Calculated properties

vacant O site near the boundary between non-crystalline Hf0.5Zr0.5O2 and non-crystalline SiO2 (0.3 Å into the amorphous Hf0.5Zr0.5O2 from interface 1, total charge 0, reaction: the O vacancy + H2 → 2 H on its cations) was studied in RPBE (remark: one path at one site in one model; the H2 is bound to the site; not checked against measurements), where its Ea,rev equals 1.10 eV.